Computed values

HSE06 hybrid DFT predicts that the strontium–strontium complex (Sr_Hf–Sr_Hf) in ordered Hf0.5Zr0.5O2 (Pc, no. 7) (polar orthorhombic phase, Hf and Zr in alternate (001) planes, charge -1, spin 1/2, about C1 symmetry, nucleus: Hf with 7 O at 2.03 to 2.22 Å, 2.11 Å from the atom with the most spin) (remark: this charge is never the stable one; the isotropic part lacks core polarization) has a principal ¹⁷⁷Hf hyperfine value (smallest in size) of -23.2 MHz, a principal ¹⁷⁷Hf hyperfine value (middle in size) of -24.5 MHz and a principal ¹⁷⁷Hf hyperfine value (largest in size) of -26.2 MHz.

HSE06 hybrid DFT gives the copper–sulfur complex (Cu_i–S_O) in monoclinic hafnium oxide (charge 0, spin 1/2, on the O site with 3 Hf at a mean 2.08 Å, about C1 symmetry, nucleus: Hf with 7 O at 2.08 to 2.25 Å and 1 Cu at 2.84 Å, 2.84 Å from the atom with the most spin) (remark: hardly checked against measurements for such a metal; this charge is never the stable one; the orbital term is left out, and may be large; the isotropic part lacks core polarization) a principal ¹⁷⁷Hf hyperfine value (smallest in size) of -1.60 MHz, a principal ¹⁷⁷Hf hyperfine value (middle in size) of -8.77 MHz and a principal ¹⁷⁷Hf hyperfine value (largest in size) of -11.0 MHz.